Task: estimate the r2SCAN meta-GGA result for Rb2Li2SiO4 (P-1).
Answer: shear modulus 26 GPa and Young's modulus 67 GPa